First-principles data

[r2SCAN] KBH4 (space group P42/nmc), (100) surface, 4.6 Å film: electron affinity = 0.69 eV
[WC] AlGa2Sr2 (010) (space group C2/m), 4.6 Å thick (remark: doubtful): density of states within about 0.2 eV of the Fermi energy = 0.572 states/eV per atom
[OFR2] Zn3Hg2Se2S2Te (space group Pm) (remark: doubtful: it includes the strain energy of another functional's geometry): mixing energy relative to Hg2Zn3Se4Te and Hg2Zn3S4Te in the R3m structure = 1.900 meV per atom
[PBEsol+SOC] tetragonal SiS2 (space group I-42d), Ir-for-Si substitution (IrSi), 1 in every 8 substituted: total spin moment per cell = 0.965 Bohr magnetons, highest spin magnetic moment among all atomic sites = 0.392 Bohr magnetons, maximum absolute local orbital moment = 0.053 Bohr magnetons
[PBEsol] NiFe (space group R3m), Co substituting for Ni (site 1 of 4), 6.25% Co: density of states within about 0.4 eV of the Fermi energy = 1.185 states/eV per atom, spin polarization ratio near the Fermi energy = -27.37 %, total spin moment per cell = 50.07 Bohr magnetons, highest spin magnetic moment among all atomic sites = 2.460 Bohr magnetons
[sX-LDA] weissbergite (TlSbS2), (100) surface plane, 8.6 Å thick: calculated bandgap = 1.54 eV; vs observed: bulk TlSbS2 (P-1): band gap 1.54 eV (300 K, indirect, electroabsorption)
[AM05] In3Al2P3Sb2 (space group R3m), (11-20) surface, 4.2 Å film: electron affinity = 3.47 eV
[PET-OMat-S (machine-learned potential)] CdSnPSb (space group I212121), In substituting for Sn, 1 in 8: energy of substitution = -0.02 eV